First-principles data

Within transition-state theory on HSE06-D3(BJ)//r2SCAN+rVV10, the reaction N-H* + RuO4 → N-RuO3(OH)* on amorphous Si$_3$N$_4$ slab terminated by F (4.3 per nm²) and NH (4.3 per nm²) (1.16 nm² cell, gas at 10 Pa) (remark: r2SCAN+rVV10 missed its lab check on sticking probabilities; a lower path may exist; its edge-sharing tetrahedra may be unusually reactive; one patch of a glass that a learned potential made; the slab has a lower form; with estimated vibrations) is found to have a decadic logarithm of the rate coefficient in s⁻¹ for reaction out of the adsorbed state at 250 °C of -9.0.

Within HSE06 ΔSCF on r2SCAN geometries, Br on O's site in bixbyite In2O3 in Ia-3 (charge +1, atom: In with 5 O at 2.06 to 2.22 Å and 1 Br at 2.57 Å, 2.6 Å from the defect) (remark: such values missed their lab check, which had only other elements) is found to have an In 3d core-level shift relative to the same site in the perfect crystal of 0.75 eV and an In 3d core-level binding energy shift relative to the average over In sites in the perfect crystal of 0.70 eV.

Y$_2$Rh$_3$Ge in R-3m, No. 166 was studied in GGA-PBEsol (remark: not checked against measurements), where its square of the intraband plasma energy along the a axis equals 11.9 eV² and its cc component of the squared intraband plasma frequency, (ħω_p,cc)² equals 33.3 eV².

Within HSE06 hybrid DFT, wurtzite AlN with Mg on 12.5% of the cation sites and W on 4.17% of the cation sites (stress-free, one quasi-random Al40Mg6W2N48 cell, single domain) (remark: the same calculation in r2SCAN+rVV10 missed its lab check) is found to have a d33 of 8.7 pm/V, a d31 of -3.2 pm/V, a d15 of -2.5 pm/V and a d33,f piezo coefficient of a clamped thin film (c-axis direction) of 6.29 pm/V.

Within PBEsol on r2SCAN+rVV10 geometries, a polar o-phase (Pca21) HfO$_2$ (001) film with 6 layers of metal ions and vacuum on both sides (polar axis c, with 1 H2O taken up on each face and 1 × (H⁺ taken off on the positive face and H⁺ added on the negative face) per 26 Å² cell) (remark: not checked against measurements; rough, as the bare film leaves this phase) is found to have a total adsorption energy E$_{ads}$ of H$_2$O per cell, referenced to the clean film (negative = exothermic) of -2.649 eV.

Within r2SCAN meta-GGA, a free-standing (0001) slab, 0.48 nm thick, of MoP in P-6m2, No. 187 (3 atomic layers, both faces Mo-terminated, 300 K, current along [11-20], by projection on atomic spheres) is found to have a relative contribution of atomic layer 1 from the top (molybdenum) to the ballistic conductance of 48.9 % and a relative contribution of atomic layer 2 from the top (phosphorus) to the ballistic conductance of 2.2 %.

Within HSE06 hybrid DFT, wurtzite AlN with 8.33% Be and 8.33% Ge on the cation sublattice (stress-free, one quasi-random Al40Be4Ge4N48 cell, single domain) (remark: not checked against measurements) is found to have an elastic stiffness constant C$_{11}$ of 402 GPa, an elastic stiffness constant C$_{12}$ of 137 GPa, an elastic stiffness constant C$_{13}$ of 107 GPa, an elastic stiffness constant C$_{33}$ of 373 GPa and an elastic stiffness constant C$_{44}$ of 121 GPa.

the gas-phase dissociation CrCl → Cr + Cl was studied in B2GP-PLYP-D3(BJ)//ωB97X-D3(BJ) (remark: not checked against measurements), where its ΔE$_{diss}$(0 K) equals 3.84 eV.

Within RPBE, the (112)[1-10] symmetric tilt boundary of a θ-CuAl$_2$ bicrystal with carbon in interstitial boundary sites (1.21 solute atoms per nm²) (remark: not checked against measurements; may include another fault beside the boundary; a lower structure may exist) is found to have a lowest segregation energy relative to the same kind of site in bulk CuAl$_2$ (negative if bound) of -0.28 eV.

wurtzite AlN with Zn on 8.33% of the cation sites and Ti on 8.33% of the cation sites (stress-free, one quasi-random Al40Zn4Ti4N48 cell) was studied in r2SCAN+rVV10, where its c-axis longitudinal speed of sound under open-circuit conditions equals 10.03 km s⁻¹.

Within rev-vdW-DF2//r2SCAN+rVV10, the reaction HexSH → C6H13S* + H* (by C-H scission; HexSH = hexanethiol) on bare W(110) surface (1.13 nm² cell) (remark: not checked against measurements) is found to have a reaction energy to the adsorbed products relative to the separated reactants (annealed surface) of -2.47 eV.

Within rev-vdW-DF2 with HSE06 band edges, Na at an interstitial site in zinc-blende BP in F-43m, No. 216 (with the pure elements as reservoirs) (remark: a lower state may be missing; not checked against measurements) is found to have a defect formation enthalpy with the Fermi energy at midgap of 5.33 eV and a q minimizing the formation energy E$_f$(q) at E$_F$ = E$_g$/2 above the VBM of 1 e.

Ga at the Zn position complexed with a Zn-site vacancy in ZnO (charge 0, spin 1/2, about C1 symmetry, nucleus: Ga with 4 O at 1.80 to 1.90 Å, part of the defect, 4.77 Å from the atom with the most spin) was studied in PBEsol on HSE06 geometries, where its ⁶⁹Ga quadrupole coupling constant equals -20.6 MHz and its atomic spin population (Voronoi partitioning) equals 0.000 electrons.

Within HSE06 ΔSCF on r2SCAN geometries, an O atom (of a hydroxyl; neighbours Ga at 1.89 Å (which has 4 O), Zn at 2.14 Å (4 O), Zn at 2.43 Å (4 O); H at 0.980 Å; 0.98 Å from the defect) at interstitial H (charge -1; as a hydroxyl; nearest metals Ga at 2.3 Å, Ga at 2.4 Å, Ga at 2.7 Å, Zn at 2.7 Å and Zn at 2.7 Å) in a-InGaZnO$_4$ (remark: a learned potential made the glass; the structure isn't a minimum in HSE06; it may ionize in a larger cell; metals trap two of the electrons, and in HSE06 such forms are almost never as stable as charge +1; includes a lasting rearrangement of the glass; without the cell's charged background, about 0.2 eV higher per unit of positive charge) is found to have an O 1s binding energy relative to the average for oxygen in the defect-free film of 1.49 eV.

An Al atom (bonded to 3 C, and to 2 Ru and Al of the surface) of intact adsorbed AlEt3 on clean (110) surface of RuAl (coverage 1.00 per nm²) was studied in RPBE ΔSCF on r2SCAN+rVV10 geometries (remark: not checked against measurements), where its core-level Al 2p3/2 binding-energy shift (relative to Al bonded to 3 C in gaseous AlEt3, after adding the adsorbate-free surface's work function) equals -1.95 eV.

Within ωB97M-V//ωB97X-D3(BJ), the Co(CO)$_3$ + H⁺ dissociation channel of isolated CoH(CO)$_3$⁺ (remark: not checked against measurements; unsure, as CCSD(T) disagrees; the double hybrid and the other functionals disagree) is found to have a dissociation energy D_0 of 8.49 eV.

B atoms randomly occupying interstitial sites in Ru in P6$_3$/mmc, No. 194 (12.0 per 100 lattice sites) was studied in LDA on PBEsol geometries, where its N(E$_F$) equals 0.81 states/(eV atom).

Sn at the Se position in 2H-MoSe$_2$ was studied in DD-RSH-CAM, where its (-1/0) charge transition level above the VBM equals 0.63 eV, its (-1/0) charge transition level below the CBM equals 0.76 eV, its (-2/-1) charge transition level above the VBM equals 0.98 eV and its (-2/-1) charge transition level below the CBM equals 0.41 eV.

Within HSE06-D3(BJ)//r2SCAN+rVV10, the reaction Ga* + 3 F* + 2 SiCl4(g) → GaFCl2(g) + 2 SiFCl3(g) at the added Ga atom (originally bonded to 6 F) on GaF$_3$(01-12) with one added GaF$_3$ unit (2.01 nm² cell) (remark: r2SCAN+rVV10 missed its lab check on which materials etch) is found to have an overall reaction energy per atom removed of 0.70 eV.

polar orthorhombic (Pca2_1) Hf$_{0.5}$Zr$_{0.5}$O$_2$, Y on 6.25% of cation sites, Ti on 3.12% of cation sites, compensating O vacancies on 1.56% of O sites (stress-free, one quasi-random Zr15Hf14Y2TiO63 cell, uniform polarization reversal with oxygen crossing the cation planes, through Pbcm) was studied in r2SCAN+rVV10, where its mean anion shift relative to the cation sublattice equals 0.715 Å and its effective charge of an anion over its travel equals -2.03 e.

the gas-phase ion-pair formation e⁻ + ScEtCl2 → ScCl2⁻ + C2H5⁺ + e⁻ was studied in r2SCAN-D4//ωB97X-D3(BJ) (remark: not checked against measurements), where its thermodynamic threshold energy at 0 K equals 9.66 eV.

amorphous W45N30O25 (melt-quenched) was studied in r2SCAN on PBEsol geometries (remark: not fully relaxed; a learned potential made the glass), where its rough relative contribution of tungsten to the PDOS at the Fermi level equals 87 %, its rough relative contribution of nitrogen to the PDOS at the Fermi level equals 7 % and its rough relative contribution of oxygen to the PDOS at the Fermi level equals 6 %.

An O atom (bonded to 4 In; 3.57 Å from the defect) at interstitial H (charge +1; as a hydroxyl; nearest metals Zn at 2.3 Å, Zn at 2.6 Å, In at 2.6 Å, In at 2.6 Å and Ga at 2.8 Å) in non-crystalline In–Ga–Zn oxide with [In]:[Ga]:[Zn] = 5:1:3 was studied in r2SCAN meta-GGA (remark: not checked against measurements; a learned potential made the glass; without the cell's charged background, about 0.2 eV higher per unit of positive charge; with the core hole its sign may differ), where its O 1s XPS binding energy shift (initial-state approximation) referenced to the mean of all O sites in the defect-free film equals 0.53 eV and its O 1s binding energy shift without final-state effects, relative to the same atom in the absence of the defect equals 0.01 eV.

the intrinsic stacking fault on (1 1 1) with displacement vector 1/6[1 1 -2] in fcc Al was studied in r2SCAN meta-GGA, where its site-to-nucleus distance of the largest interstitial site equals 2.00 Å.